Computed values

Rb2UIBr5 in Cm, No. 8 | r2SCAN+U | net magnetic moment 0.22 μB/atom
C10H12CoNO7P in P-1, No. 2 | r2SCAN+rVV10 | net magnetic moment 0.00 μB/atom
Fe-Ir-Cu compound Fe2IrCu in Cmmm, No. 65 | r2SCAN meta-GGA | net magnetic moment 0.00 μB/atom
Sc-Mg-Zr compound ScMg6Zr in P4/mmm, No. 123 | r2SCAN meta-GGA | net magnetic moment 0.00 μB/atom
NiIrZnSn in F-43m | r2SCAN meta-GGA | net magnetic moment 0.04 μB/atom
scandium zirconium nitride (Sc6Zr2N) in C2/c, No. 15 | r2SCAN meta-GGA | net magnetic moment 0.34 μB/atom
Hf-Ag-Au compound HfAgAu in I4mm, No. 107 | r2SCAN meta-GGA | net magnetic moment 0.10 μB/atom
rubidium uranium neptunium oxide (Rb2U3NpO12) in C2/m, No. 12 | r2SCAN+U | net magnetic moment 0.06 μB/atom
C14H28CuN2O12S2 in P-1, No. 2 | r2SCAN+rVV10 | net magnetic moment 0.02 μB/atom
lithium cobalt hydride (Li4CoH6) in P4/mnc, No. 128 | r2SCAN meta-GGA | net magnetic moment 0.00 μB/atom
iron germanide (FeGe2) in P42/mnm, No. 136 | r2SCAN meta-GGA | net magnetic moment 0.00 μB/atom
gadolinium aluminum carbide (GdAl3C3) in P63/mmc, No. 194 | r2SCAN meta-GGA | net magnetic moment 1.00 μB/atom